{"formula": "Zr-Ni-Sn compound Zr₂Ni₂Sn", "sg": "P4₂/mnm", "case": "(100) surface plane, 14.0 Å thick layer", "xc": "r²SCAN", "average nearest-neighbor distance [Å]": 2.594, "film thickness (nucleus to nucleus) [Å]": 12.83, "closest atom–atom distance [Å]": 2.462}
{"formula": "SnPt₂STe₂Se₃", "sg": "Cm", "xc": "HSE03", "calculated band-gap energy [eV]": 0.39}
{"formula": "La2CoCuC", "sg": "P4/mmm", "case": "Ag substituting for Cu, 1 in 6", "xc": "HSE", "density of states within about 0.4 eV of the Fermi energy [states/eV per atom]": 0.425}
{"formula": "MgHfO₃ (magnesium hafnium oxide)", "sg": "R-3", "case": "neutral Mg-on-Hf antisite (MgHf), supercell size: 70 atoms", "xc": "r²SCAN+D3(BJ)-ATM", "calculated widest gap in the density of states around EF [eV]": 5.232, "calculated HOMO-LUMO energy gap ΔEHL [eV]": 0.000}
{"formula": "Y₅S₇ (yttrium sulfide)", "sg": "C2/m", "case": "P substituting for S (PS) (site 2 of 4), on 1 of 21 sublattice sites", "xc": "GGA-PBEsol", "density of states within about 0.4 eV of the Fermi energy [states/eV per atom]": 0.129}
{"formula": "Fr₃As (francium arsenide)", "sg": "P6₃/mmc", "xc": "PET-MAD-S 1.6 (machine-learned potential)", "ΔEf [eV per atom]": -0.24}
{"formula": "ordered RuSi₀.₁₂₅Ge₀.₈₇₅", "sg": "R3", "xc": "HSE", "calculated band-gap energy [eV]": 0.62}
{"formula": "Ba₈Bi₅Se (barium bismuth selenide)", "sg": "I-4", "xc": "TPSS", "density of states within about 0.4 eV of the Fermi energy [states/eV per atom]": 0.680}
{"formula": "(100) Y₃Fe₂B₂N₃ surface", "sg": "I4/mmm", "case": "3.4 Å thick layer", "xc": "optB86b-vdW+SOC", "density of states within about 0.2 eV of the Fermi energy [states/eV per atom]": 0.551, "largest local magnetic moment (spin contribution) [μ_B]": 2.029, "largest single-atom μ_orb (magnitude) [μ_B]": 0.049}
{"formula": "Ba₂Au₃Ge (barium gold germanide)", "sg": "Pmm2", "xc": "PET-OMAD-S (machine-learned potential)", "compression modulus [GPa]": 50}
{"formula": "CdZn₂SSe₂", "sg": "I-4m2", "case": "Bi substituting for Se (BiSe), on 1 of 10 sublattice sites", "xc": "DFT-LDA", "remark": "doubtful: it includes the strain energy of another functional's geometry", "ΔE_sub [eV]": 3.00}
{"formula": "Ru₃Te₈ (ruthenium telluride)", "sg": "R-3", "case": "neutral O in an interstitial position (Oᵢ), supercell size: 33 atoms", "xc": "r²SCAN+rVV10", "calculated HOMO-LUMO energy gap ΔEHL [eV]": 0.000}